* WGeSi (Cmcm), +1% biaxial strain in the (010) plane: LAK energy relative to the unstrained cell 4.144 meV/atom, mean in-plane stress, positive in tension 4.615 GPa
* MgZnCl4 (C2/m), +0.8% biaxial strain in the (100) plane: PBEsol+D3 energy relative to the unstrained cell 0.770 meV/atom, mean in-plane stress, positive in tension 0.788 GPa
* Ni2GeSi (Pmc21), +2% uniaxial strain along [001]: MACE-MPA-0 (machine-learned potential) energy relative to the unstrained cell 1.891 meV/atom, uniaxial stress, positive in tension 2.298 GPa
* antifluorite Li2Se (Fm-3m), +1.5% biaxial strain in the (110) plane, other dimensions held: PBEsol energy relative to the unstrained cell 2.049 meV/atom, mean in-plane stress, positive in tension 1.246 GPa
* Ta3C2Si (P63/mmc), -0.5% biaxial strain in the (0001) plane: PET-OMat-S (machine-learned potential) energy relative to the unstrained cell 0.752 meV/atom, mean in-plane stress, positive in tension -1.889 GPa
* Zn5S2Se2Te (I-4m2), +2% uniaxial strain along [001]: Stillinger-Weber (force field) energy relative to the unstrained cell 1.800 meV/atom, uniaxial stress, positive in tension 1.255 GPa
* SrTiO3 (Amm2), +3% uniaxial strain along [001], other dimensions held: LDA (remark: doubtful) energy relative to the unstrained cell 9.630 meV/atom, uniaxial stress, positive in tension 8.384 GPa
* B2 CoFe (Pm-3m), -2% biaxial strain in the (001) plane: MEAM (force field) energy relative to the unstrained cell 3.911 meV/atom, mean in-plane stress, positive in tension -2.476 GPa